First-principles data

Calculations on NaScSe2 (space group R-3m, rhombohedral) with r²SCAN yield an E_f of -1.85 eV atom⁻¹. With vdW-DF, we obtain for MgHg2O3 (space group P3m1, trigonal) an E_f of -1.22 eV atom⁻¹. With HSE06, we obtain for Sc2C (space group R-3m, rhombohedral) (remark: doubtful: it includes the strain energy of another functional's geometry) an E_f of -0.63 eV atom⁻¹. With LDA, we obtain for MgZnSn (space group P6_3mc, hexagonal) an E_f of -0.06 eV atom⁻¹. With r²SCAN, we obtain for Ti2RhCuAl2 (space group P-6m2, hexagonal) an E_f of -0.56 eV atom⁻¹. With r2SCAN+D3(BJ), we obtain for ScAsS3Se (space group P1, triclinic) (remark: doubtful: it includes the strain energy of another functional's geometry) an E_f of -0.83 eV atom⁻¹. Calculations on NbP4 (space group C2/c, monoclinic) with HSE06 yield an E_f of -0.43 eV atom⁻¹. With PBEsol+D3(BJ), we obtain for Ag3Zn2Al (space group Cmmm, orthorhombic) (remark: doubtful: it includes the strain energy of another functional's geometry) an E_f of -0.07 eV atom⁻¹. Calculations on NbRe3 (space group P42/mmc) with PBEsol yield an E_f of -0.01 eV atom⁻¹. Calculations on Zr4CuZn (space group P4/mmm) with r²SCAN yield an E_f of -0.17 eV atom⁻¹. Calculations on TiRh4Zn2Ga (space group P4/mmm, tetragonal) with HSE06 (remark: doubtful: it includes the strain energy of another functional's geometry) yield an E_f of -0.94 eV atom⁻¹. Calculations on VZrCN (space group P4/nmm, tetragonal) with vdW-DF-C09 (remark: doubtful: it includes the strain energy of another functional's geometry) yield an E_f of -1.31 eV atom⁻¹. Calculations on BaSr3Co2Pd2N2 (space group Fmmm, orthorhombic) with PBEsol yield an E_f of -0.50 eV atom⁻¹. With PET-OMat-S (machine-learned potential), we obtain for Fe5Ru (space group Cmmm) an E_f of 0.07 eV atom⁻¹. Calculations on Ag5Sn (space group P-62m, hexagonal) with HSE06 yield an E_f of -0.02 eV atom⁻¹. With r2SCAN+SOC, we obtain for Ta3Ga4 (space group Immm) an E_f of -0.10 eV atom⁻¹. Calculations on K2InBiBr6 (space group R3, rhombohedral) with revTPSS (remark: doubtful: it includes the strain energy of another functional's geometry) yield an E_f of -1.24 eV atom⁻¹. With r²SCAN, we obtain for TiSe2 (space group P2_1/c, monoclinic) an E_f of -1.11 eV atom⁻¹. With r2SCAN+rVV10, we obtain for FeAl (space group Cmcm, orthorhombic) an E_f of -0.08 eV atom⁻¹. In experiments on FeAl (B2, Pm-3m), the formation enthalpy is -50 kJ/mol. With r2SCAN+D3(BJ), we obtain for Ga4Se3S (space group P63mc) an E_f of -0.71 eV atom⁻¹. Calculations on Ca3VO4 (space group P2/c) with PBEsol yield an E_f of -2.67 eV atom⁻¹. With AM05, we obtain for Ag3NO3S (space group R3c, rhombohedral) an E_f of -0.31 eV atom⁻¹. Calculations on LaInZnSn (space group Pmmm, orthorhombic) with r²SCAN yield an E_f of -0.47 eV atom⁻¹. Calculations on Y6Cd2AlIn3 (space group I4mm, tetragonal) with PET-MAD-S 1.6 (machine-learned potential) yield an E_f of -0.53 eV atom⁻¹.